Compound  Space group  Case  Functional  Result
Mg₃HgTe₄  P4̄3m  -  WC  Γ-point frequency of the computational cell's topmost phonon branch 276.0 1/cm; ΔH_mix relative to HgTe (F4̄3m) and MgTe (F4̄3m) 10.60 meV per atom
Mn₃HgTe₄  P1  uniaxial strain ∥ [010]: +3%  PBEsol  Γ-point frequency of the computational cell's topmost phonon branch 203.2 1/cm; largest single-site spin moment (m_max) 4.196 μB; strain energy Es 3.813 meV per atom; σ_uniaxial (tensile > 0) 1.379 GPa
TaVO₅  P1̄  -  PBEsol  Γ-point frequency of the computational cell's topmost phonon branch 938.2 1/cm; ΔH_mix relative to Ta₂O₅ (C2/c) and V₂O₅ (C2/c) 21.50 meV per atom
Cd5ZnO6  P-4m2  -  r2SCAN  Γ-point frequency of the computational cell's topmost phonon branch 584.6 1/cm
In₃As₂N  Cmc2₁  -  r2SCAN  Γ-point frequency of the computational cell's topmost phonon branch 496.1 1/cm; ΔH_mix relative to InN (P63mc) and InAs (P63mc) 67.56 meV per atom
hexagonal lanthanum oxide  -  -  PBEsol  Γ-point frequency of the computational cell's topmost phonon branch 527.2 1/cm
SnTe  Pnma  -  PBEsol  Γ-point frequency of the computational cell's topmost phonon branch 136.1 1/cm
GaAlTe₂Se  Cmc2₁  -  MACE-MPA-0+D3(BJ) (machine-learned potential)  Γ-point frequency of the computational cell's topmost phonon branch 267.0 1/cm; ΔH_mix relative to GaAlSe₃ (Cmc21) and GaAlTe₃ (Cmc21) 6.521 meV per atom
RbKPo  I-4m2  -  r2SCAN+D3(BJ)-ATM  Γ-point frequency of the computational cell's topmost phonon branch 112.0 1/cm; ΔH_mix relative to K₂Po (Fm3̄m) and Rb₂Po (Fm3̄m) 7.730 meV per atom
Rb₂P₅N  Fmmm  -  PBEsol  Γ-point frequency of the computational cell's topmost phonon branch 1279 1/cm
Cd8S2Te3Se3  P1  -  HSE06  Γ-point frequency of the computational cell's topmost phonon branch 261.3 1/cm; ΔH_mix relative to Cd₄SSe₃ (Pmn21) and Cd₄STe₃ (Pmn21) 6.132 meV per atom
GaBiTeSe  Cm  -  r2SCAN  Γ-point frequency of the computational cell's topmost phonon branch 137.4 1/cm; ΔH_mix relative to GaBiTe₂ (R3̄m) and GaBiSe₂ (R3̄m) 9.704 meV per atom